Simulation summary

At the DFT-r2SCAN level, orthorhombic Ga₃Au (space group Amm2) (+4.5% shear strain between [010] and [100]) shows an average DOS within approximately ±0.2 eV of the Fermi level of 0.342 states/eV per atom and a ⟨vF⟩ of 10.75 10⁵ m/s.

At the rev-vdW-DF2 level, L12 Al₃Lu (space group Pm3̄m) shows an incompressibility of 81 GPa.

According to PET-OMAD-S (machine-learned potential), rock-salt caesium hydride has a modulus of rigidity (Hill average) of 6.62 GPa, an isotropic Young's modulus in the Voigt–Reuss–Hill (VRH) scheme of 16.06 GPa, a c11 of 24.29 GPa, a c12 of 1.84 GPa, a c44 of 4.58 GPa and a Hill-averaged Poisson ratio of 0.213.

According to DFT-PBEsol, GeSiO4 (space group P2) has a formation energy of -2.28 eV/atom.

According to WC, an isolated sheet of TaZrMoSe₆ has a total magnetic moment per atom of 0.09 μB per atom.

At the DFT-PBE level, monoclinic HgMnSe₂ (space group Cm) (+3% uniaxial strain along [001]) shows a total magnetic moment per atom of 0.00 μB per atom.

According to PW91, Zn2SeTe (space group P-4m2) has an atomic volume of 26.4 Å3/atom.

According to DFT-PBEsol, Ti8Mo4CN3 (space group P-3m1) (at 8 GPa) has an average DOS within approximately ±0.4 eV of the Fermi level of 0.831 states/eV per atom.

According to WC, tetragonal Nb₂SrBaO₆ (space group P4/mmm) has an average DOS within approximately ±0.2 eV of the Fermi level of 0.259 states/eV per atom.

According to DFT-PBEsol, cubic germanium(IV) nitride (space group I4̄3d) has a total-energy difference E − E_P63/m of 44.83 meV atom⁻¹.

At the PET-OMat-S+D3(BJ) (machine-learned potential) level, B3V3N8 (space group Pm) shows a lowest optical phonon frequency at Γ (imaginary shown as negative) of -100.0 cm-1.

At the DFT-PBE level, tetragonal Ni₆PtCo (space group P4/mmm) shows an atomic volume of 11.6 Å3/atom.

At the rev-vdW-DF2 level, rhombohedral Ge₃Bi₂Te₆ (space group R3m) (+0.8% biaxial strain in the (0001) plane) shows a perpendicular strain ε⊥ along the (0001) normal of -0.790 %.

According to PET-OMAD-S (machine-learned potential), trigonal ZnMgSSe (space group P3m1) (remark: without LO-TO splitting) has a maximum zone-center phonon frequency (no LO-TO splitting) of 375 cm-1.

According to DFT (LDA), monoclinic PtSnS₄ (space group P2/m) (-1% biaxial strain in the (100) plane) (remark: doubtful: it includes the strain energy of another functional's geometry) has an E(ε) − E(0) of -0.614 meV atom⁻¹.

According to MACE-MPA-0 (machine-learned potential), monoclinic CdCa₅O₆ (space group Cm) has an atomic volume of 16.6 Å3/atom.

According to DFT-PBE, rhombohedral InScN₂ (space group R3̄m) has a relative permittivity εr (electronic contribution, averaged over directions) of 8.968 and a lowest optical phonon frequency at Γ (imaginary shown as negative) of 124.9 cm-1.

At the GFN1-xTB (tight binding) level, 2H-SiGe (-2.4% biaxial strain in the (11-20) plane) shows an E(ε) − E(0) of 12.62 meV atom⁻¹ and a mean in-plane normal stress in the tension-positive convention of -3.570 GPa.

At the DFT (LDA) level, orthorhombic AlIn₂As₂Sb (space group Imm2) (+1% uniaxial strain along [001]) shows an E(ε) − E(0) of 0.419 meV atom⁻¹ and a uniaxial stress (+ tensile, − compressive) of 0.496 GPa.

According to DFT-r2SCAN, an isolated sheet of aluminum triiodide (+3% biaxial strain in its plane) has an average nearest-neighbor distance ⟨dNN⟩ of 2.791 Å, a vertical distance between the top and bottom atoms of 3.156 Å, a d_min(I–first shell) of 2.791 Å and a largest I–ligand distance in the first coordination shell of 2.791 Å.

At the DFT-PBEsol level, tetragonal Zn₂SSe (space group P4̄m2) shows a total-energy difference E − E_Pmn21 of -2.88 meV atom⁻¹.

According to SevenNet-0 (machine-learned potential), tetragonal scandium orthoniobate (space group P4̄m2) has a formation energy of -2.90 eV/atom.

At the LAK level, KMoIn2F6 (space group Fm-3m) shows a maximum local spin moment of 2.594 μB.

According to DFT-PBEsol, tetragonal NiCo₂Ru (space group P4/mmm) has an atomic volume of 11.1 Å3/atom.